Calculated properties

HfTaSnSe₆ in P3m1, tantalum-site vanadium, 1 out of 4 | BEEF-vdW (remark: doubtful: it includes the strain energy of another functional's geometry) | substitutional energy: -0.11 eV
TiMo₃S₂Te₆ in P3m1, tellurium-site selenium (SeTe) (site 1 of 6), 1 out of 24 | MACE-MPA-0 (machine-learned potential) (remark: doubtful: it includes the strain energy of another functional's geometry) | substitutional energy: -0.86 eV